DFT results

| Crystal | Symmetry | System | Theory | Remark | Result |
|---|---|---|---|---|---|
| rock-salt CdO(001) surface | - | film 21.2 angstroms in thickness | r2SCAN | - | spectral absorptance of the suspended film at a wavelength of 193 nm 21.82 % |
| Pb5SnS5Se | Pm | neutral Se-on-S antisite (site 5 of 5), 24-atom cell | GW (G₀W₀@r²SCAN) | - | calculated largest gap near EF 0.238 eV; calculated energy gap between occupied and unoccupied states 0.238 eV |
| Cr3Si-type V3Pt | - | niobium-on-vanadium substitution (Nb_V), 1 in every 24 substituted | r2SCAN | - | ΔE_sub 0.30 eV |
| Pt2PdNi4(11-20) surface | R3m, No. 160 | film 5.3 angstroms in thickness | r2SCAN | - | vacuum work function 4.73 eV |
| CrTi2ZrN4 | P4/mmm, No. 123 | neutral zirconium vacancy defect (Vac_Zr), 32-atom host supercell | HSE06 | - | DOS within ~0.4 eV of EF 0.263 states/eV per atom; degree of spin polarisation around EF 10.41 %; maximum atom-resolved spin moment 2.709 μB |
| Zr2TiSn2Se10 | P3m1, No. 156 | neutral tin on the zirconium site (Sn_Zr) (site 1 of 2), supercell size: 45 atoms, reference: pure elements | LDA | doubtful: it includes the strain energy of another functional's geometry | ΔEf 3.79 eV |
| MgZn3O4 | C2/m | (100) surface, 11.0 Å film | r2SCAN | - | EA 3.96 eV |
| Sc4BiSb2 | I-42d, No. 122 | neutral scandium vacancy defect (Vac_Sc), 28-atom host supercell | PBEsol | - | DOS within ~0.4 eV of EF 0.882 states/eV per atom |
| SrPb2F6(001) surface | Immm, No. 71 | film 18.6 angstroms in thickness | sX-LDA | - | calculated min. direct gap 5.843 eV |
| NbMo5PtAg | Pmm2, No. 25 | - | r2SCAN | - | DOS within ~0.4 eV of EF 0.964 states/eV per atom |
| AuSb | Pnma, No. 62 | - | PBEsol | - | DOS within ~0.4 eV of EF 0.385 states/eV per atom |
| Sc2InSe | R-3m | - | LDA | doubtful: it includes the strain energy of another functional's geometry | E_form -1.10 eV per atom |
| MgAl10O16 | R3m, No. 160 | nitrogen-on-oxygen substitution (N_O) (site 1 of 8), 1 in every 16 substituted | HSE06 | - | calculated largest gap near EF 4.039 eV; calculated energy gap between occupied and unoccupied states 1.943 eV; total magnetic moment per cell 1 μB; maximum atom-resolved spin moment 0.537 μB |
| Pb3S2Br2 | C2/m, No. 12 | - | LDA | doubtful: it includes the strain energy of another functional's geometry | E_form -0.79 eV per atom |
| MgZr4N5 | I4/m | neutral N vacancy (next to 2 Mg and 4 Zr), 30-atom cell | r2SCAN | - | average displacement of first-nearest-neighbor atoms away from the defect site 0.069 angstrom; maximum change in position of a host atom 0.086 angstrom |
| Hf2Se3(010) surface | C2/c, No. 15 | film 22.3 angstroms in thickness | PBEsol | - | vacuum work function 4.08 eV |